Simulation summary

1. Al (No. 225), (111) cleavage with In replacing Al atoms at the fracture plane, 3.63 In atoms/nm² (1 per 4 primitive surface cells), charge-neutral supercell, cleaved between atomic layers 2.30 Å apart: RPBE on rescaled r2SCAN geometries (remark: the same calculation in r2SCAN missed its lab check) change in relaxed cleavage energy per indium atom (energy of segregation from the crystal to the cleaved surface, negative means embrittlement) -0.94 eV, relative change in relaxed work of separation with respect to the pure crystal -34.6 %
2. Si (No. 227), (100) cleavage with In replacing Si atoms at the fracture plane, 1.69 In atoms/nm² (1 per 4 primitive surface cells), charge-neutral supercell, cleaved between atomic layers 1.36 Å apart: r2SCAN (remark: not checked against measurements) change in relaxed cleavage energy per indium atom (energy of segregation from the crystal to the cleaved surface, negative means embrittlement) -1.53 eV, relative change in relaxed work of separation with respect to the pure crystal -14.2 %, ideal work of separation to form two relaxed surfaces 2.51 J/m2